Simulation summary

When a (100)-oriented film of Al<sub>2</sub>BP<sub>3</sub> (around 7 Å in thickness, indices relative to the ordered structure's axes, outermost P exchanged for Sb) is calculated with HISS, the electron affinity is 4.6 eV.
When rubidium (001) (I4/mmm) (d<sub>slab</sub> = 5.3 Å) is calculated with WC (remark: doubtful), the density of states within about 0.2 eV of the Fermi energy is 0.821 states/eV per atom.